compound	symmetry	case	functional	remark	result
alpha-Al2O3	R-3c	Cr_Al, charge -2, spin 5/2, about C3 symmetry, nucleus: O with 4 Al at 1.86 to 1.98 Å, 2.99 Å from the atom with the most spin, mean of 3 alike	HSE06	-	net p-electron spin within the atom's projector augmented-wave sphere 0.009 electrons
ordered Hf0.5Zr0.5O2	Pc	Ga_Hf–Ta_Hf complex, polar orthorhombic phase, Hf and Zr in alternate (001) planes, charge -2, atom: Ga with 5 O at 1.99 to 2.47 Å, part of the defect	HSE06 ΔSCF on r2SCAN geometries	such values missed their lab check, which had only other elements	Ga 2p core-level shift with respect to Ga_Hf in the -1 charge state -2.00 eV